YMn3Al4O12 in Im-3 by DD-RSH-CAM (remark: not the ground state) → calculated band gap 6.04 eV
Ac1 La1 S4, (010) slab, approximately 8 Å thick, indexed in the ordered unit cell, with Sc on the outermost Ac sites by HSE06 → calculated band gap 2.01 eV
Y2Rh2In in Immm, (010) surface, 8.7 Å film by HSE06 → calculated band gap 0.00 eV
Cl6 Cu2 Sn1 in R3, 2D form, 1L by rVV10 → calculated band gap 0.50 eV
Li2TlMnBr6 in P-1, (100) surface, 20.8 Å film by LDA (remark: doubtful: the cells may differ in a second way, such as a distortion that only some of them made, so their differences needn't come from the stated change) → calculated band gap 0.00 eV
Cu1 Ga3 Gd1 in I4mm, (100) surface plane, 4.1 Å thick film by PBEsol → calculated band gap 0.00 eV
C2 Hf1 N2 Nb3 in Cm by optB88-vdW → calculated band gap 0.00 eV
As3 Ga2 In2 Sb1 in Cm, (010) surface plane, 8.4 Å thick film by r²SCAN → calculated band gap 1.22 eV
Ni1 Ru1 Si1 in Pnma, (100) surface plane, 8.2 Å thick film by r²SCAN → calculated band gap 0.00 eV
Co1 Ru2 Sc3 in P4/mmm, (101) surface plane, 11.9 Å thick film by PBEsol → calculated band gap 0.00 eV
Pt2Pd8Bi in C2/m, (100) surface, 20.7 Å film by HSEsol → calculated band gap 0.00 eV
Ge1 Si1 Sn2 in I-42d, (110) surface plane, H-terminated 4.3 Å slab by HSE06 → calculated band gap 2.38 eV
La1 Pd2 Sn2 in C2/m, (010) surface plane, 10.2 Å thick film by HSE06 → calculated band gap 0.00 eV
Ba1 O8 Ru2 in C2/m by PBEsol → calculated band gap 0.00 eV
LaRhPdIn2 in P4/nmm, (100) surface, 9.1 Å film by HSE06 → calculated band gap 0.00 eV
Cu1 Ga1 Zr1 in F-43m, (110) surface plane, 6.3 Å thick film by r2SCAN+rVV10 → calculated band gap 0.00 eV